delta2-MoN, +1% biaxial strain in the (0001) plane; SevenNet-l3i5 (machine-learned potential); energy relative to the unstrained cell 3.203 meV/atom; mean in-plane stress, positive in tension 4.924 GPa
Ag₂CoSn (Pmm2, No. 25); MACE-MPA-0 (machine-learned potential); volume 17.0 Å³ per atom
ordered Sn₁.₅Ge₀.₅C (I-4m2, No. 119), +2% uniaxial strain along [110]; PET-OMAD-S (machine-learned potential); energy relative to the unstrained cell 2.407 meV/atom; uniaxial stress, positive in tension 1.987 GPa
Br₂ClCsPb (P4/mmm, No. 123); SevenNet-0+D3(BJ) (machine-learned potential); volume 40.0 Å³ per atom